Within MACE-MPA-0 (machine-learned potential), Au6HfPd (C2/m) (C2/m chemical order, 83% hetero-pairs) is found to have a formation energy of -0.3 eV atom⁻¹.

Within DFT (PBEsol), PtFeP2 (P21/m) is found to have a formation energy of -0.5 eV atom⁻¹.